According to PET-OMat-S+D3(BJ) (machine-learned potential), CuGaI4 (I-4, tetragonal) has a heat of formation of -0.66 eV atom⁻¹.
According to r2SCAN, cesium borohydride (F-43m, cubic) has a heat of formation of -0.46 eV atom⁻¹. In the lab, CsBH4 (face-centred cubic, Fm-3m) shows a formation enthalpy of -63 kcal/mol (298 K).
According to PBEsol, LaPd2Al3 (P6/mmm, hexagonal) has a heat of formation of -0.85 eV atom⁻¹.
According to r2SCAN+D4, NaH2I (P21/m, monoclinic) has a heat of formation of -0.80 eV atom⁻¹.
At the SCAN+rVV10 level, Sr2PbO4-type cadmium stannate (remark: doubtful: it includes the strain energy of another functional's geometry) shows a heat of formation of -1.60 eV atom⁻¹.
According to PBEsol, L12 MnNi3 (Pm-3m) has a heat of formation of -0.09 eV atom⁻¹.
At the LAK level, ordered Hf0.75Zr0.25H2 (I4/mmm, tetragonal) (remark: doubtful: it includes the strain energy of another functional's geometry) shows a heat of formation of -0.51 eV atom⁻¹.
According to MACE-MPA-0 (machine-learned potential), ordered Mg0.75Hg0.25Te (P-43m, cubic) has a heat of formation of -0.71 eV atom⁻¹.